Computed values

## GaCuI₂Br₂ (P1)
r2SCAN+rVV10 results
centroid of the occupied I 5p PDOS (E_VBM = 0): -2.55 eV
number of electrons in occupied 4p states per Br atom: 5.3
centroid of the occupied Br 4p PDOS (E_VBM = 0): -3.23 eV

## Cs2CrF6 (Fm-3m)
r2SCAN+U results
average Bader charge of Cs: 0.94 e
average Bader charge of Cr: 2.31 e
average Bader charge of F: -0.70 e

## RhBaP (Cmce)
DFT (r2SCAN) results
average Bader charge of Ba: 1.28 e
average Bader charge of Rh: -0.59 e
average Bader charge of P: -0.68 e

## Al₃Co (C2/m)
DFT (r2SCAN) results
reflectance at 450 nm: 52 %
reflectance at 550 nm: 49 %
reflectance at 633 nm: 49 %
reflectance at 650 nm: 49 %